First-principles data

- MoTi3C2N2 [P4mm, #99]: hybrid DFT (HSE06) (remark: doubtful: it includes the strain energy of another functional's geometry) formation energy -1.2 eV/atom
- RhPt3 [Pm-3m, #221], on the lattice of Mn3Rh: DFT (r2SCAN) (remark: without LO-TO splitting) highest zone-center phonon 373 cm-1
- In4BAs2PSb2 [Cm, #8], -2.4% biaxial strain in the (001) plane, other dimensions held: DFT (LDA) energy relative to the unstrained cell 14.31 meV/atom, mean in-plane stress, positive in tension -3.895 GPa
- SnGe2 [P-3m1, #164], +1% biaxial strain in the (0001) plane: rVV10 density of states within about 0.2 eV of the Fermi level 0.070 states/eV per atom